- SrPdN (#123): r²SCAN net magnetization 0.0 μB/atom
- CdAlSbSe (#31): r2SCAN+rVV10 net magnetization 0.0 μB/atom
- ZnGa3 (Pm-3m): r²SCAN net magnetization 0.0 μB/atom
- NbVO₅ (#11): r2SCAN+D4 net magnetization 0.0 μB/atom
- PdAsH (Imma): GGA-PBEsol net magnetization 0.0 μB/atom
- HfTiSb (#139): r2SCAN+rVV10 net magnetization 0.0 μB/atom
- Cs₄MnZr₂Cl₁₂ (#156): r2SCAN+rVV10 (remark: the magnetic order is undecided) net magnetization 0.0 μB/atom
- Al₂WN₄ (#227): r²SCAN net magnetization 0.0 μB/atom